Simulation summary

sapphire (aluminum(III) oxide), C_O–N_O pair, charge 0, spin 1/2, about C1 symmetry, nucleus: Al with 5 O at 1.84 to 2.01 Å and 1 N at 1.92 Å, 2.81 Å from the atom with the most spin / PBEsol on HSE06 geometries (remark: the sign means little, as η is near 1) / ²⁷Al nuclear quadrupole coupling constant (NQCC) 4.26 MHz
wurtzite AlN (P63mc), interstitial H next to interstitial N, charge -1, spin 1/2, about Cs symmetry, nucleus: Al with 5 N at 1.93 to 2.00 Å, 1.93 Å from the atom with the most spin / DFT-HSE06 (remark: this charge is never the stable one) / ²⁷Al nuclear quadrupole coupling constant (NQCC) -3.48 MHz / asymmetry of the EFG tensor 0.55 / spin density integrated over the atom's Voronoi cell 0.015 electrons / p-orbital spin population in the atom's PAW sphere 0.007 electrons / integrated d spin density inside the atomic PAW sphere 0.009 electrons